First-principles data

When B1 yttrium monotelluride is calculated with r2SCAN, from the optical spectrum, the plasma energy of the free electrons is 5.82 eV.
When open-framework silicon (Si24) [Cmcm, No. 63] is calculated with r2SCAN, the energy of formation is 0.11 eV/atom.
When MgFeCo2 [Fm-3m, No. 225] is calculated with phonons alone in PBEsol, with the spins held in order, at 300 K, the phonon-limited resistivity at 300 K is 9.93 μΩ cm and the phonon-limited mean free path of electrons at 300 K is 22.1 nm.
When TiTaReOs [R-3m, No. 166] is calculated with r2SCAN, the net moment is 0.00 μB/atom.
We ran r2SCAN's bands fitted to HSE06's (with spin-orbit coupling) on tetrarooseveltite (bismuth arsenate) (temperature: 900, bands: hse06, carriers: electrons, doping: 19) and found that its band gap of the bands used, in HSE06 with spin-orbit coupling is 3.84 eV.
When Na2CaTa2Nb2O8 [Amm2, No. 38] is calculated with HSE06, the volume is 11.6 Å³/atom.
When BaPb3Fe2Nb2O12 [Pmn21] is calculated with r2SCAN+U, the net moment is 0.00 μB/atom.
We ran r2SCAN on Zr2Nb3Co4CuSn5 [I-4m2, No. 119] and found that its bulk modulus is 149 GPa.
We ran HSE06 on ordered Al2Se0.5S2.5 [C2, No. 5] and found that its volume is 17.6 Å³/atom.
When Tl4Ge8S3 [P-3m1, No. 164] is calculated with r2SCAN+rVV10, the energy above competing phases is 40 meV/atom.
When Ca2CrRuO6 [P2_1/c, No. 14] is calculated with r2SCAN+U with independent particles and r2SCAN+U's gap, where absorption reaches 1 per μm (remark: by direct transitions alone, 0.18 eV above the indirect gap), the photon energy at which absorption reaches 1 per μm is 1.07 eV.
When La2MgZrS6 [P21/c] is calculated with r2SCAN+rVV10, the shear modulus is 36 GPa and the Young's modulus is 94 GPa.
When Au3AsS3 [R3c, No. 161] (temperature: 600, bands: hse06, carriers: electrons, doping: 19) is calculated with AMSET without the carriers' screening of phonons (r2SCAN's bands fitted to HSE06's, with spin-orbit coupling), the mobility of electrons at 600 K by AMSET is 111 cm²/(V s), the mobility of electrons at 600 K by AMSET along the second-best axis is 106 cm²/(V s), the share of polar phonons in the pure crystal's scattering of electrons at 600 K is 81 %, the rate at which polar phonons scatter electrons in the pure crystal at 600 K is 28.8 per ps, the mobility with 10¹⁹ electrons per cm³ at 600 K by AMSET is 72 cm²/(V s) and the conductivity with 10¹⁹ electrons per cm³ at 600 K by AMSET is 116 S/cm.
We ran AMSET (on r2SCAN's bands) on ordered Cd0.5Zn0.5GeAs0.5P1.5 [P1, No. 1] (wavelength: 670, thickness: 2000, diameter: 20, bias: 3, gap: HSE06, bands: semilocal) and found that its mobility of electrons in the photodiode is 1395.9 cm²/(V s) and its mobility of holes in the photodiode is 342.3 cm²/(V s).
We ran r2SCAN on the (110) surface of ZrNb10N [P4/nmm] and found that its surface energy is 2.16 J/m2.
We ran r2SCAN on LiGa2Ge2(112) surface [I-42d, No. 122] (another termination) and found that its surface energy is 0.65 J/m2.
We ran r2SCAN on Ti7N [R-3, No. 148] and found that its shear modulus is 43 GPa and its Young's modulus is 116 GPa.
When Bi8Zr3Ti5O28 [P1] is calculated with r2SCANh, the electronic permittivity is 5.51, the lowest optical vibration at Γ is 42 cm⁻¹ and the highest vibration at Γ, with the longitudinal shift is 786 cm⁻¹.
When Ca4Ta6O19 [I23, No. 197] is calculated with HSE06, the theoretical band gap is 4.35 eV.
We ran r2SCAN+rVV10 on Li3SrTa4O12 [Im-3, No. 204] and found that its energy of formation is -3.03 eV/atom.
We ran r2SCAN on TlCu3S2 [P-3m1, No. 164] and found that its bulk modulus is 23 GPa.
When Zn3GaAl4 [R-3m, No. 166] is calculated with PBEsol, the density is 4.99 g/cm³, the energy above competing phases is 22 meV/atom and the states at Fermi level is 0.38 per eV per atom.
When spinel magnesium indium oxide is calculated with a learned potential, harmonic, on a structure that the potential relaxed and DFT didn't, the lowest optical phonon at Γ (negative if imaginary) by a learned potential is 89 cm⁻¹, the highest phonon at Γ without the LO shift by a learned potential is 612 cm⁻¹, the lowest phonon among the waves that double the cell (negative if imaginary) by a learned potential is 79 cm⁻¹, the most imaginary phonon (negative, or 0 if there is none) by a learned potential is 0 cm⁻¹, the top of the phonon spectrum by a learned potential is 657 cm⁻¹ and the mean phonon frequency by a learned potential is 352 cm⁻¹.
When KIn4(PF6)4I [I4] is calculated with r2SCAN+rVV10, the net moment is 0.00 μB/atom.